{"formula": "O3 adsorbed on O-precovered Rh(211) with 7.5 O atoms per nm²", "case": "1.07 nm² cell", "xc": "RPBE//rev-vdW-DF2", "remark": "the same calculation in rev-vdW-DF2 missed its lab check on clean surfaces; a stray imaginary mode, so a lower structure may lie near; an adsorbed state may be short-lived; it may split as it lands", "adsorption energy, with more negative values meaning stronger binding [eV]": -0.93, "weakening of adsorption relative to the clean surface (positive if weaker) [eV]": 1.44}
{"formula": "HBr on clean β-Si3N4(10-10)", "case": "coverage 0.76 per nm², intact", "xc": "HSE06-D3//r²SCAN+rVV10", "remark": "not checked against measurements; at best metastable, as a reacted form is lower in r2SCAN+rVV10", "E_ad (negative values indicate attraction to the surface) [eV]": -0.77}
{"formula": "Si2Cl6 adsorbate on the NiSi(111) slab with mixed Ni–Si termination and a pre-existing adlayer of 1.7 CH2CHCH2 units per nm²", "case": "1.16 nm² cell", "xc": "rev-vdW-DF2", "remark": "this method missed its lab check on clean surfaces", "adsorption energy, with more negative values meaning stronger binding [eV]": -0.63, "weakening of adsorption relative to the clean surface (positive if weaker) [eV]": -0.08}
{"formula": "C6H6-precovered Mo(110) (1.7 C6H6 per nm²) with adsorbed CH3CH(CH3)OH", "case": "1.75 nm² cell", "xc": "RPBE//rev-vdW-DF2", "remark": "the same calculation in rev-vdW-DF2 missed its lab check on clean surfaces", "adsorption energy, with more negative values meaning stronger binding [eV]": 0.25}
{"formula": "CH3 adsorbed on O-precovered Ru(0001) with 11.8 O atoms per nm²", "case": "1.02 nm² cell", "xc": "rev-vdW-DF2", "remark": "this method missed its lab check on clean surfaces", "adsorption energy, with more negative values meaning stronger binding [eV]": -1.60, "weakening of adsorption relative to the clean surface (positive if weaker) [eV]": 0.88}
{"formula": "Pt(MeCp)Me3 adsorbed on amorphous HfO2 with 6.7 F per nm²", "case": "coverage 0.84 per nm², intact", "xc": "rev-vdW-DF2//r²SCAN+rVV10", "remark": "not checked against measurements; one small patch, and a learned potential made the glass; the surface is metastable, as it has a lower form", "E_ad (negative values indicate attraction to the surface) [eV]": -0.93}
{"formula": "Ir(EtCp)(chd) adsorbed on Ir(111) precovered with 5.6 NH per nm²", "case": "1.61 nm² cell, chd: 1,3-cyclohexadiene", "xc": "r²SCAN+rVV10//rev-vdW-DF2", "remark": "the same calculation in rev-vdW-DF2 missed its lab check on clean surfaces; the layer rearranges into a lower form than its reference; the search may have missed a lower arrangement of the layer", "adsorption energy, with more negative values meaning stronger binding [eV]": -1.04}
{"formula": "Si2Cl6 adsorbate on Si-terminated TaSi2(10-12) bearing 5.2 I atoms nm⁻²", "case": "1.53 nm² cell", "xc": "rev-vdW-DF2", "remark": "this method missed its lab check on clean surfaces", "adsorption energy, with more negative values meaning stronger binding [eV]": -0.57, "weakening of adsorption relative to the clean surface (positive if weaker) [eV]": -0.05}
{"formula": "CH3N(CH3)CHCH2 adsorbed on the (10-11) facet of Ni2Al3 with Al as the terminating layer", "xc": "optB88-vdW//rev-vdW-DF2", "remark": "the same calculation in rev-vdW-DF2 missed its lab check", "adsorption energy, with more negative values meaning stronger binding [eV]": -2.30, "E_f [CH4(g)/NH3(g)/H2(g) reference] [eV]": 2.07}
{"formula": "PH3/TiC(100) adsorption system with a bare substrate", "case": "coverage 0.82 per nm², intact", "xc": "rev-vdW-DF2", "remark": "the same calculation in r2SCAN+rVV10 missed its lab check; at best metastable, as a reacted form is lower in r2SCAN+rVV10", "E_ad (negative values indicate attraction to the surface) [eV]": -0.66}
{"formula": "propan-2-ol on the clean nickel (111) surface", "case": "coverage 1.20 per nm², intact", "xc": "rev-vdW-DF2", "remark": "the same calculation in r2SCAN+rVV10 missed its lab check", "E_ad (negative values indicate attraction to the surface) [eV]": -0.72}
{"formula": "CoCl2 adsorbate on the CoSi(100) slab with mixed Co–Si termination and a pre-existing adlayer of 6.8 CH3 units per nm²", "case": "1.17 nm² cell", "xc": "RPBE//rev-vdW-DF2", "remark": "the same calculation in rev-vdW-DF2 missed its lab check on clean surfaces; the layer rearranges into a higher form than its reference, and a lower one may exist", "adsorption energy, with more negative values meaning stronger binding [eV]": -0.87, "weakening of adsorption relative to the clean surface (positive if weaker) [eV]": 1.73}
{"formula": "MeOH adsorbed on Si(111), with one F on each top Si atom", "case": "coverage 0.87 per nm², intact", "xc": "rev-vdW-DF2//r²SCAN+rVV10", "remark": "not checked against measurements; an idealized termination", "E_ad (negative values indicate attraction to the surface) [eV]": -0.30}
{"formula": "RuCp2 adsorbed on fluorinated MgO(111), with 13.1 bridging F per nm²", "case": "coverage 1.09 per nm², intact", "xc": "HSE06-D3//r²SCAN+rVV10", "remark": "not checked against measurements", "E_ad (negative values indicate attraction to the surface) [eV]": -0.53}
{"formula": "C2H6 on hydroxylated β-Ga2O3(010) with 5.8 μ1-OH and 5.8 bridging OH per nm²", "case": "coverage 0.73 per nm², intact", "xc": "rev-vdW-DF2//r²SCAN+rVV10", "remark": "not checked against measurements", "E_ad (negative values indicate attraction to the surface) [eV]": -0.27}
{"formula": "EtSH adsorbed on Ge(100)-(2×1), with one SH and one H on each dimer, and every SH on the same side of the row", "case": "coverage 0.78 per nm², intact", "xc": "rev-vdW-DF2//r²SCAN+rVV10", "remark": "not checked against measurements", "E_ad (negative values indicate attraction to the surface) [eV]": -0.39}